DFT results

At the r²SCAN level, Na2ScSbSe4 (P2/m) shows a formation energy per atom of -1.3 eV atom⁻¹.
At the LDA level, the (11-20) surface of Ag3Cu2Al3 (P3m1) (7.1 Å film) shows a theoretical bandgap of 0.0 eV.
At the AM05 level, a (1 1 0)-oriented surface of aluminum (Al) (I4/mmm) (10.0 Å thin film) (remark: doubtful) shows a density of states within about 0.2 eV of the Fermi energy of 0.411 states/eV per atom.
According to PBEsol, the Ag(Cu) defect in Ir4Cu (I4/m) (1 out of 8) has a density of states within about 0.4 eV of the Fermi energy of 0.935 states/eV per atom.
According to LDA, a (0001)-oriented surface of Co2AlGe2 (P-3m1) (9.4 Å thin film) has an E_vac − EF of 4.9 eV.
According to r2SCAN+rVV10, a (10-10)-oriented surface of Ca2Au6Sb (P-3m1) (5.5 Å thin film) has an E_vac − EF of 4.0 eV.
At the r²SCAN level, a (0 1 0)-oriented surface of CaGa4 (C2/m) (9.1 Å thin film) shows a density of states within about 0.2 eV of the Fermi energy of 0.341 states/eV per atom.
According to revTPSS, the Va(P) (q = 0) defect (site 2 of 3) in Ga6NP5 (C222) (supercell size: 24 atoms, reference: pure elements) (remark: doubtful: it includes the strain energy of another functional's geometry) has a defect formation enthalpy ΔHf of 2.7 eV.
According to r²SCAN, Co substituting for Pt in MgPtIn4 (I4/mcm) (1 in 4) (remark: doubtful) has a substitution energy E_sub of 2.3 eV.
At the r²SCAN level, the (11-20) surface of RhZn2Ga (P63/mmc) (10.4 Å film) shows a nearest-neighbor distance averaged over all atoms of 2.487 Å, a geometric slab thickness excluding atomic radii of 8.585 Å and a smallest interatomic separation of 2.359 Å.
At the r²SCAN level, a (0 1 0)-oriented surface of cobalt phosphosulfide (CoPS) (P2_1/c) (13.4 Å thin film) shows a surface energy γ of 1.6 J m⁻².
At the vdW-DF-C09 level, a (1 0 0)-oriented surface of Hf2PdCu2 (P4/mbm) (13.6 Å thin film) shows an E_vac − EF of 3.5 eV.
According to PBEsol+DMFT, NaLa2FeO6 (R-3) has a max. long-lived d moment (PM state) of 2.872 Bohr magnetons and a maximum equal-time d-shell moment of 3.135 Bohr magnetons.
At the HSE06 level, a (11-20)-oriented surface of ordered Cd0.2Zn0.8S0.4Te0.6 (R3m) (4.2 Å thin film) shows a theoretical lowest direct band-gap energy E_dir of 3.296 eV.
At the PET-MAD-S 1.6 (machine-learned potential) level, Sc4Cu2ZnAl (R-3m) shows a GH of 41.96 GPa, a Young's modulus E in the Hill approximation of 106.8 GPa, an elastic modulus C11 of 142.6 GPa, an elastic modulus C12 of 52.74 GPa, an elastic modulus C13 of 40.13 GPa and an elastic modulus C33 of 152.1 GPa.
At the PBEsol level, a (0001)-oriented surface of TaAlSi (P3_212) (9.0 Å thin film) shows a surface energy γ of 2.2 J m⁻².